{"compound": "Lu2S3", "space_group": "R-3c", "method": "Boltzmann equation in r²SCAN", "coherence fraction κ_C/(κ_P + κ_C) at 300 K from r2SCAN BTE calculations [%]": 2.03, "max/min LTC anisotropy at 300 K (DFT-r2SCAN + BTE)": 1.29, "lowest principal lattice thermal conductivity at 300 K from the phonon Boltzmann equation with r2SCAN force constants [W/m-K]": 5.93, "mean ratio of phonon line width to phonon frequency at 300 K (DFT-BTE, r2SCAN) [%]": 1.73, "average lattice thermal conductivity at 300 K (r2SCAN) [W/m-K]": 6.5}
{"compound": "Mg4TeSe3", "space_group": "R3m", "method": "Boltzmann equation in r²SCAN+rVV10", "coherence fraction κ_C/(κ_P + κ_C) at 300 K from r2SCAN BTE calculations [%]": 1.05, "max/min LTC anisotropy at 300 K (DFT-r2SCAN + BTE)": 1.58, "lowest principal lattice thermal conductivity at 300 K from the phonon Boltzmann equation with r2SCAN force constants [W/m-K]": 8.29, "mean ratio of phonon line width to phonon frequency at 300 K (DFT-BTE, r2SCAN) [%]": 0.76, "orientation-averaged phonon thermal conductivity at 300 K from r²SCAN Boltzmann transport calculations [W/m-K]": 11.49}
{"compound": "La2Sc2Ga2O", "space_group": "I4/mmm, tetragonal", "method": "Boltzmann equation in r²SCAN", "coherence fraction κ_C/(κ_P + κ_C) at 300 K from r2SCAN BTE calculations [%]": 0.69, "mean ratio of phonon line width to phonon frequency at 300 K (DFT-BTE, r2SCAN) [%]": 0.93}
{"compound": "ordered ZnTe0.8S0.2", "space_group": "Imm2, orthorhombic", "method": "Boltzmann equation in r²SCAN", "coherence fraction κ_C/(κ_P + κ_C) at 300 K from r2SCAN BTE calculations [%]": 1.32, "max/min LTC anisotropy at 300 K (DFT-r2SCAN + BTE)": 1.24, "lowest principal lattice thermal conductivity at 300 K from the phonon Boltzmann equation with r2SCAN force constants [W/m-K]": 7.68, "mean ratio of phonon line width to phonon frequency at 300 K (DFT-BTE, r2SCAN) [%]": 1.36, "orientation-averaged phonon thermal conductivity at 300 K from r²SCAN Boltzmann transport calculations [W/m-K]": 8.57}
{"compound": "Bi8Te3", "space_group": "R-3m, rhombohedral", "method": "Boltzmann equation in r²SCAN+rVV10", "coherence fraction κ_C/(κ_P + κ_C) at 300 K from r2SCAN BTE calculations [%]": 8.54, "mean relative phonon linewidth at 300 K (dispersion-corrected r2SCAN) [%]": 1.4}
{"compound": "MgRh2S4", "space_group": "Fd-3m, cubic", "method": "Boltzmann equation in r²SCAN", "coherence fraction κ_C/(κ_P + κ_C) at 300 K from r2SCAN BTE calculations [%]": 1.00, "max/min LTC anisotropy at 300 K (DFT-r2SCAN + BTE)": 1.00, "lowest principal lattice thermal conductivity at 300 K from the phonon Boltzmann equation with r2SCAN force constants [W/m-K]": 24.26, "mean ratio of phonon line width to phonon frequency at 300 K (DFT-BTE, r2SCAN) [%]": 0.40, "average lattice thermal conductivity at 300 K (r2SCAN) [W/m-K]": 24.3}
{"compound": "Li2CaGeO4", "space_group": "I-42m, tetragonal", "method": "Boltzmann equation in r²SCAN", "coherence fraction κ_C/(κ_P + κ_C) at 300 K from r2SCAN BTE calculations [%]": 4.52, "max/min LTC anisotropy at 300 K (DFT-r2SCAN + BTE)": 1.55, "lattice thermal conductivity along the least conductive direction at 300 K (r2SCAN) [W/m-K]": 5.67, "mean ratio of phonon line width to phonon frequency at 300 K (DFT-BTE, r2SCAN) [%]": 1.87, "orientation-averaged phonon thermal conductivity at 300 K from r²SCAN Boltzmann transport calculations [W/m-K]": 7.74}
{"compound": "ThGeO4", "space_group": "I41/amd, tetragonal", "method": "Boltzmann equation in r²SCAN", "coherence fraction κ_C/(κ_P + κ_C) at 300 K from r2SCAN BTE calculations [%]": 3.00, "max/min LTC anisotropy at 300 K (DFT-r2SCAN + BTE)": 1.15, "lowest principal lattice thermal conductivity at 300 K from the phonon Boltzmann equation with r2SCAN force constants [W/m-K]": 10.69, "mean ratio of phonon line width to phonon frequency at 300 K (DFT-BTE, r2SCAN) [%]": 1.30, "average lattice thermal conductivity at 300 K (r2SCAN) [W/m-K]": 11.2}
{"compound": "diopside (CaMgSi2O6)", "method": "Boltzmann equation in r²SCAN", "coherence fraction κ_C/(κ_P + κ_C) at 300 K from r2SCAN BTE calculations [%]": 7.13, "max/min LTC anisotropy at 300 K (DFT-r2SCAN + BTE)": 1.76, "lowest principal lattice thermal conductivity at 300 K from the phonon Boltzmann equation with r2SCAN force constants [W/m-K]": 5.95, "mean fractional phonon linewidth ⟨Γ/ω⟩ at T = 300 K from r²SCAN [%]": 1.2, "orientation-averaged phonon thermal conductivity at 300 K from r²SCAN Boltzmann transport calculations [W/m-K]": 7.74, "expt.": "thermal conductivity 5.02 W/(m K) (diopside, polycrystal, 298 K)"}
{"compound": "K2PtO2", "space_group": "Immm, orthorhombic", "method": "Boltzmann equation in r²SCAN+rVV10", "coherence fraction κ_C/(κ_P + κ_C) at 300 K from r2SCAN BTE calculations [%]": 0.87, "max/min LTC anisotropy at 300 K (DFT-r2SCAN + BTE)": 8.22, "lowest principal lattice thermal conductivity at 300 K from the phonon Boltzmann equation with r2SCAN force constants [W/m-K]": 4.18, "mean ratio of phonon line width to phonon frequency at 300 K (DFT-BTE, r2SCAN) [%]": 1.53, "orientation-averaged phonon thermal conductivity at 300 K from r²SCAN Boltzmann transport calculations [W/m-K]": 14.60}
{"compound": "corundum-type Ga2O3", "method": "Boltzmann equation in r²SCAN", "coherence fraction κ_C/(κ_P + κ_C) at 300 K from r2SCAN BTE calculations [%]": 3.51, "max/min LTC anisotropy at 300 K (DFT-r2SCAN + BTE)": 1.19, "lowest principal lattice thermal conductivity at 300 K from the phonon Boltzmann equation with r2SCAN force constants [W/m-K]": 14.19, "mean ratio of phonon line width to phonon frequency at 300 K (DFT-BTE, r2SCAN) [%]": 1.97, "orientation-averaged phonon thermal conductivity at 300 K from r²SCAN Boltzmann transport calculations [W/m-K]": 15.11, "expt.": "Ga2O3 (β, C2/m): thermal conductivity 21 W/(m K)"}
{"compound": "KTaWO6", "space_group": "Ima2, orthorhombic", "method": "Boltzmann equation in r²SCAN", "coherence fraction κ_C/(κ_P + κ_C) at 300 K from r2SCAN BTE calculations [%]": 31.00, "max/min LTC anisotropy at 300 K (DFT-r2SCAN + BTE)": 1.20, "lowest principal lattice thermal conductivity at 300 K from the phonon Boltzmann equation with r2SCAN force constants [W/m-K]": 1.55, "mean ratio of phonon line width to phonon frequency at 300 K (DFT-BTE, r2SCAN) [%]": 5.90, "average lattice thermal conductivity at 300 K (r2SCAN) [W/m-K]": 1.73}
{"compound": "ordered Ge0.125Si0.875", "space_group": "P-43m, cubic", "method": "Boltzmann equation in r²SCAN", "coherence fraction κ_C/(κ_P + κ_C) at 300 K from r2SCAN BTE calculations [%]": 0.00, "max/min LTC anisotropy at 300 K (DFT-r2SCAN + BTE)": 1.00, "lowest principal lattice thermal conductivity at 300 K from the phonon Boltzmann equation with r2SCAN force constants [W/m-K]": 68.61, "mean ratio of phonon line width to phonon frequency at 300 K (DFT-BTE, r2SCAN) [%]": 0.30, "orientation-averaged phonon thermal conductivity at 300 K from r²SCAN Boltzmann transport calculations [W/m-K]": 68.61}
{"compound": "SrGeTeO6", "space_group": "P312, trigonal", "method": "Boltzmann equation in r²SCAN", "coherence fraction κ_C/(κ_P + κ_C) at 300 K from r2SCAN BTE calculations [%]": 2.02, "max/min LTC anisotropy at 300 K (DFT-r2SCAN + BTE)": 2.16, "lattice thermal conductivity along the least conductive direction at 300 K (r2SCAN) [W/m-K]": 5.68, "mean ratio of phonon line width to phonon frequency at 300 K (DFT-BTE, r2SCAN) [%]": 1.07, "orientation-averaged phonon thermal conductivity at 300 K from r²SCAN Boltzmann transport calculations [W/m-K]": 10.09}
{"compound": "BaSr2O3", "space_group": "P-3m1", "method": "Boltzmann equation in r²SCAN", "coherence fraction κ_C/(κ_P + κ_C) at 300 K from r2SCAN BTE calculations [%]": 6.22, "max/min LTC anisotropy at 300 K (DFT-r2SCAN + BTE)": 1.02, "lowest principal lattice thermal conductivity at 300 K from the phonon Boltzmann equation with r2SCAN force constants [W/m-K]": 4.14, "mean ratio of phonon line width to phonon frequency at 300 K (DFT-BTE, r2SCAN) [%]": 3.79, "orientation-averaged phonon thermal conductivity at 300 K from r²SCAN Boltzmann transport calculations [W/m-K]": 4.20, "average lattice thermal conductivity at 300 K for a grain size of 20 nm (r2SCAN) [W/m-K]": 2.23}
{"compound": "CuAu-I-type GaSb0.5As0.5", "method": "Boltzmann equation in r²SCAN+rVV10", "coherence fraction κ_C/(κ_P + κ_C) at 300 K from r2SCAN BTE calculations [%]": 0.00, "max/min LTC anisotropy at 300 K (DFT-r2SCAN + BTE)": 1.16, "lowest principal lattice thermal conductivity at 300 K from the phonon Boltzmann equation with r2SCAN force constants [W/m-K]": 24.40, "mean ratio of phonon line width to phonon frequency at 300 K (DFT-BTE, r2SCAN) [%]": 0.60, "average κ_lat (r2SCAN+vdW, 300 K) [W/m-K]": 27.0}
{"compound": "Hf2ZrN4", "space_group": "Cmcm, orthorhombic", "method": "Boltzmann equation in r²SCAN", "coherence fraction κ_C/(κ_P + κ_C) at 300 K from r2SCAN BTE calculations [%]": 3.86, "max/min LTC anisotropy at 300 K (DFT-r2SCAN + BTE)": 2.39, "lowest principal lattice thermal conductivity at 300 K from the phonon Boltzmann equation with r2SCAN force constants [W/m-K]": 8.22, "mean fractional phonon linewidth ⟨Γ/ω⟩ at T = 300 K from r²SCAN [%]": 1.7, "orientation-averaged phonon thermal conductivity at 300 K from r²SCAN Boltzmann transport calculations [W/m-K]": 12.49}
{"compound": "hexagonal GaP", "method": "Boltzmann equation in r²SCAN+rVV10", "coherence fraction κ_C/(κ_P + κ_C) at 300 K from r2SCAN BTE calculations [%]": 0.05, "max/min LTC anisotropy at 300 K (DFT-r2SCAN + BTE)": 1.06, "lowest principal lattice thermal conductivity at 300 K from the phonon Boltzmann equation with r2SCAN force constants [W/m-K]": 107.93, "mean ratio of phonon line width to phonon frequency at 300 K (DFT-BTE, r2SCAN) [%]": 0.51, "orientation-averaged phonon thermal conductivity at 300 K from r²SCAN Boltzmann transport calculations [W/m-K]": 112.05, "expt.": "GaP (cubic, F-43m): thermal conductivity 75.2 W/(m K) (298 K)"}
{"compound": "ordered Cd0.8Zn0.2Te", "space_group": "R3m, rhombohedral", "method": "Boltzmann equation in r²SCAN+rVV10", "coherence fraction κ_C/(κ_P + κ_C) at 300 K from r2SCAN BTE calculations [%]": 3.31, "max/min LTC anisotropy at 300 K (DFT-r2SCAN + BTE)": 1.06, "lowest principal lattice thermal conductivity at 300 K from the phonon Boltzmann equation with r2SCAN force constants [W/m-K]": 3.57, "mean ratio of phonon line width to phonon frequency at 300 K (DFT-BTE, r2SCAN) [%]": 2.31, "average κ_lat (r2SCAN+vdW, 300 K) [W/m-K]": 3.72}
{"compound": "Cu2CdGeTe2S2", "space_group": "C2, monoclinic", "method": "Boltzmann equation in r²SCAN+rVV10", "coherence fraction κ_C/(κ_P + κ_C) at 300 K from r2SCAN BTE calculations [%]": 1.94, "max/min LTC anisotropy at 300 K (DFT-r2SCAN + BTE)": 1.18, "lowest principal lattice thermal conductivity at 300 K from the phonon Boltzmann equation with r2SCAN force constants [W/m-K]": 3.60, "mean ratio of phonon line width to phonon frequency at 300 K (DFT-BTE, r2SCAN) [%]": 2.14, "average κ_lat (r2SCAN+vdW, 300 K) [W/m-K]": 3.99}
{"compound": "GeSe2", "space_group": "Fdd2, orthorhombic", "method": "Boltzmann equation in r²SCAN+rVV10", "coherence fraction κ_C/(κ_P + κ_C) at 300 K from r2SCAN BTE calculations [%]": 32.11, "max/min LTC anisotropy at 300 K (DFT-r2SCAN + BTE)": 2.33, "lowest principal lattice thermal conductivity at 300 K from the phonon Boltzmann equation with r2SCAN force constants [W/m-K]": 0.25, "mean ratio of phonon line width to phonon frequency at 300 K (DFT-BTE, r2SCAN) [%]": 3.82, "orientation-averaged phonon thermal conductivity at 300 K from r²SCAN Boltzmann transport calculations [W/m-K]": 0.45}
{"compound": "InSiSe3", "space_group": "P-31m, trigonal", "method": "Boltzmann equation in r²SCAN+rVV10", "coherence fraction κ_C/(κ_P + κ_C) at 300 K from r2SCAN BTE calculations [%]": 3.57, "max/min LTC anisotropy at 300 K (DFT-r2SCAN + BTE)": 2.80, "lowest directional κ_L at 300 K (r2SCAN+vdW) [W/m-K]": 1.53, "mean relative phonon linewidth at 300 K (dispersion-corrected r2SCAN) [%]": 1.8, "orientation-averaged phonon thermal conductivity at 300 K from r²SCAN Boltzmann transport calculations [W/m-K]": 3.35}
{"compound": "Ag3TaS4", "space_group": "P-43m, cubic", "method": "Boltzmann equation in r²SCAN", "coherence fraction κ_C/(κ_P + κ_C) at 300 K from r2SCAN BTE calculations [%]": 4.41, "max/min LTC anisotropy at 300 K (DFT-r2SCAN + BTE)": 1.00, "lowest principal lattice thermal conductivity at 300 K from the phonon Boltzmann equation with r2SCAN force constants [W/m-K]": 2.11, "mean ratio of phonon line width to phonon frequency at 300 K (DFT-BTE, r2SCAN) [%]": 6.16, "orientation-averaged phonon thermal conductivity at 300 K from r²SCAN Boltzmann transport calculations [W/m-K]": 2.11}
{"compound": "wurtzite-derived ZnTiN2", "method": "Boltzmann equation in r²SCAN", "coherence fraction κ_C/(κ_P + κ_C) at 300 K from r2SCAN BTE calculations [%]": 0.89, "max/min LTC anisotropy at 300 K (DFT-r2SCAN + BTE)": 1.01, "lowest principal lattice thermal conductivity at 300 K from the phonon Boltzmann equation with r2SCAN force constants [W/m-K]": 24.64, "mean ratio of phonon line width to phonon frequency at 300 K (DFT-BTE, r2SCAN) [%]": 1.22, "average lattice thermal conductivity at 300 K (r2SCAN) [W/m-K]": 24.76}
{"compound": "SmCrB4", "space_group": "Pbam", "method": "Boltzmann equation in r²SCAN", "coherence fraction κ_C/(κ_P + κ_C) at 300 K from r2SCAN BTE calculations [%]": 0.79, "mean ratio of phonon line width to phonon frequency at 300 K (DFT-BTE, r2SCAN) [%]": 0.38}
{"compound": "Cd2OTe", "space_group": "I-42d, tetragonal", "method": "Boltzmann equation in r²SCAN", "coherence fraction κ_C/(κ_P + κ_C) at 300 K from r2SCAN BTE calculations [%]": 4.00, "mean ratio of phonon line width to phonon frequency at 300 K (DFT-BTE, r2SCAN) [%]": 2.00}
{"compound": "CaZnTeS", "space_group": "R3m, rhombohedral", "method": "Boltzmann equation in r²SCAN+rVV10", "coherence fraction κ_C/(κ_P + κ_C) at 300 K from r2SCAN BTE calculations [%]": 2.72, "max/min LTC anisotropy at 300 K (DFT-r2SCAN + BTE)": 2.97, "lowest principal lattice thermal conductivity at 300 K from the phonon Boltzmann equation with r2SCAN force constants [W/m-K]": 1.34, "mean ratio of phonon line width to phonon frequency at 300 K (DFT-BTE, r2SCAN) [%]": 2.52, "orientation-averaged phonon thermal conductivity at 300 K from r²SCAN Boltzmann transport calculations [W/m-K]": 3.09, "mean phonon thermal conductivity κ_ph at 300 K and 20 nm grain size calculated using r2SCAN with van der Waals corrections [W/m-K]": 1.76}
{"compound": "Ho6NpO12", "space_group": "R-3", "method": "Boltzmann equation in r²SCAN", "coherence fraction κ_C/(κ_P + κ_C) at 300 K from r2SCAN BTE calculations [%]": 9.04, "mean ratio of phonon line width to phonon frequency at 300 K (DFT-BTE, r2SCAN) [%]": 1.97}
{"compound": "BaBi2O6", "space_group": "P-31m", "method": "Boltzmann equation in r²SCAN+rVV10", "coherence fraction κ_C/(κ_P + κ_C) at 300 K from r2SCAN BTE calculations [%]": 3.61, "max/min LTC anisotropy at 300 K (DFT-r2SCAN + BTE)": 1.75, "lowest principal lattice thermal conductivity at 300 K from the phonon Boltzmann equation with r2SCAN force constants [W/m-K]": 2.80, "mean ratio of phonon line width to phonon frequency at 300 K (DFT-BTE, r2SCAN) [%]": 1.58, "average κ_lat (r2SCAN+vdW, 300 K) [W/m-K]": 4.19}
{"compound": "CdAlBiTe", "space_group": "R3m, rhombohedral", "method": "Boltzmann equation in r²SCAN", "coherence fraction κ_C/(κ_P + κ_C) at 300 K from r2SCAN BTE calculations [%]": 1.00, "max/min LTC anisotropy at 300 K (DFT-r2SCAN + BTE)": 1.15, "lowest principal lattice thermal conductivity at 300 K from the phonon Boltzmann equation with r2SCAN force constants [W/m-K]": 6.15, "mean ratio of phonon line width to phonon frequency at 300 K (DFT-BTE, r2SCAN) [%]": 1.10, "orientation-averaged phonon thermal conductivity at 300 K from r²SCAN Boltzmann transport calculations [W/m-K]": 6.78}
{"compound": "Ca3Ta2O8", "space_group": "I41/a, tetragonal", "method": "Boltzmann equation in r²SCAN", "coherence fraction κ_C/(κ_P + κ_C) at 300 K from r2SCAN BTE calculations [%]": 35.66, "mean fractional phonon linewidth ⟨Γ/ω⟩ at T = 300 K from r²SCAN [%]": 3.5}
{"compound": "Ga2SiS", "space_group": "I-42d", "method": "Boltzmann equation in r²SCAN", "coherence fraction κ_C/(κ_P + κ_C) at 300 K from r2SCAN BTE calculations [%]": 1.38, "max/min LTC anisotropy at 300 K (DFT-r2SCAN + BTE)": 1.05, "lowest principal lattice thermal conductivity at 300 K from the phonon Boltzmann equation with r2SCAN force constants [W/m-K]": 12.91, "mean ratio of phonon line width to phonon frequency at 300 K (DFT-BTE, r2SCAN) [%]": 1.45, "average lattice thermal conductivity at 300 K (r2SCAN) [W/m-K]": 13.11}